r²SCAN+rVV10 predicts that the (0001) surface of BiGeTe3 (P-31m) has a semilocal electron affinity of 4.50 eV and a semilocal ionisation energy of 5.01 eV.
r²SCAN+rVV10 gives the (100) facet of CdZnSe2 (No. 115) a semilocal electron affinity of 4.60 eV and a semilocal ionisation energy of 5.89 eV.